First-principles data

LiCuAgTeS3I (P1)
functional: PBE+D3
directionally averaged hole effective mass (harmonic mean): 0.658 m₀

WMo2S2Se4 (Cm), sheet, 2 layers
functional: optB88-vdW
remark: doubtful
electron effective mass: 0.74 m₀

O2PbZn (P4mm, no. 99)
functional: r²SCAN+rVV10
electron effective mass: 0.71 m₀

(110)-oriented AlCo2Ta surface (P4/mmm, no. 123), 3.9 Å film
functional: GGA-PBEsol
γ_surf: 2.4 J/m^2

cadmium germanium nitride (P3m1, no. 156)
functional: PET-OMAD-S (machine-learned potential)
average volume per atom: 13 Å³ per atom

(11-20)-oriented HgMgSeTe surface (R3m, no. 160), 6.7 Å film
functional: GGA-PBEsol
γ_surf: 0.3 J/m^2

tetragonal LaOF (P4/nmm), neutral O vacancy, 24-atom cell
functional: HSE06@PBE
calculated largest gap near EF: 4.548 eV
calculated energy gap between occupied and unoccupied states: 1.567 eV

B4P3Sb (P-43m, no. 215)
functional: PBE+D4
highest phonon frequency at q = 0 for the cell used in the calculation: 799.5 cm^-1
mixing energy relative to BP and BSb in the F-43m structure: 120.6 meV per atom

(110)-oriented zinc-blende carborundum surface, 9.2 Å film, hydrogen-capped
functional: PBEsol+D3
ionization potential (IP): 5.1 eV

Cu2Sb (P4/nmm), neutral N interstitial, 24-atom cell
functional: r²SCAN
density of electronic states g(E) within roughly 0.4 eV on either side of the Fermi level: 0.310 states/eV per atom

(11-20)-oriented potassium chromium disulfide surface (R-3m, no. 166), 7.2 Å film
functional: GGA-PBE
calculated Eg: 0.2 eV

InS2Se2Ta (Pm, no. 6), 2D form, 2 layers
functional: PBE+D3(BJ)
remark: doubtful
conduction band minimum below the vacuum level: 5.5 eV

(11-20)-oriented CSSiZn surface (R3m, no. 160), 6.6 Å film
functional: GGA-PBEsol
ionization potential (IP): 5.0 eV

Al6BGaP8 (P-42m, no. 111)
functional: PBEsol+D3(BJ)
calculated largest gap near EF: 1.214 eV
calculated energy gap between occupied and unoccupied states: 1.214 eV

RbLaO2 (R-3m), S substituting for O, 1 in 14
functional: HSE06@PBE
calculated largest gap near EF: 4.572 eV
calculated energy gap between occupied and unoccupied states: 4.572 eV

Al5Mo (P6322, no. 182), Pb substitutional on Al (site 1 of 3), 1 in 30
functional: GGA-PBEsol
density of electronic states g(E) within roughly 0.4 eV on either side of the Fermi level: 0.212 states/eV per atom

(11-20)-oriented CrNaSe2 surface (R-3m, no. 166), 5.6 Å film
functional: GGA-PBEsol
workfunction: 4.0 eV

(010)-oriented N5Nb3Ta2 surface (Amm2, no. 38), 22.2 Å film
functional: GGA-PBE
γ_surf: 3.1 J/m^2

LaYP2O8 (I-4m2), Ge substituting for P (site 1 of 2), 16.7% Ge
functional: r²SCAN
cell length a: 7.097 Å
c-axis lattice parameter: 6.243 Å
⟨d⟩ from the doped site to its 4 NNs: 1.743 Å
change in cell volume per atom: 2.017 %

GeO6Sc2Ti (R3, no. 146)
functional: LDA
mean clamped-ion dielectric constant: 7.149

MgO2Zn (C2/m, no. 12), Al substitutional on Zn (site 1 of 2), 1 in 9
functional: PET-MAD-S 1.6 (machine-learned potential)
substitution energy: -2.1 eV

(11-20)-oriented Al3As5Ga2 surface (Cm, no. 8), 6.0 Å film
functional: HSE
calculated minimum direct band gap: 1.095 eV

As2Ga6PSb3 (Pm, no. 6), neutral missing Ga atom (site 2 of 6), 24-atom cell, from the pure elements
functional: PBE+D3
remark: doubtful: it includes the strain energy of another functional's geometry
defect formation enthalpy ΔHf: 1.5 eV

elemental iron, (001) thin film, about 10 Å thick, with Co for the outermost Fe
functional: GGA-PBE
density of electronic states g(E) within roughly 0.2 eV on either side of the Fermi level: 1.005 states/eV per atom
spin polarization near the Fermi level: -12.82 %
largest local magnetic moment (spin contribution): 2.528 Bohr magnetons

(001)-oriented cubic GaMo4S8 surface, 14.5 Å film
functional: GGA-PBEsol
average nearest-neighbor distance ⟨dNN⟩: 2.309 Å
vertical distance between the film's topmost and bottommost nuclei: 12.33 Å
separation of the closest pair of atoms: 2.266 Å

CdMgO4Zn2 (Amm2, no. 38), Sn substitutional on Cd, 1 in 4
functional: GGA-PBEsol
substitution energy: -0.4 eV

NOTiZr (R3m, no. 160)
functional: LDA
density of electronic states g(E) within roughly 0.4 eV on either side of the Fermi level: 0.412 states/eV per atom

(010)-oriented Al2Ga2PtZn surface (R3m, no. 160), 6.3 Å film
functional: GGA-PBEsol
workfunction: 4.5 eV

(11-20)-oriented CGe2Si surface (P3m1, no. 156), 7.1 Å film
functional: LDA
conduction band minimum below the vacuum level: 4.4 eV

AlN3Sc2 (I4/mmm, no. 139), neutral Al antisite on the Sc site, 30-atom cell
functional: GGA-PBE
avg. 1NN radial relaxation around the defect (+ outward, − inward): -0.070 Å
maximum host-atom displacement: 0.082 Å

(10-10)-oriented Pb4S3Se surface (R-3m, no. 166), 6.2 Å film
functional: GGA-PBE
γ_surf: 0.4 J/m^2

α-Zr (P63/mmc), (10-11) surface, 19.7 Å film
functional: r²SCAN
remark: doubtful: it includes the strain energy of another functional's geometry
γ_surf: 1.7 J/m^2
observed: Zr (α (hcp), P63/mmc): mean surface energy 1.9 J/m²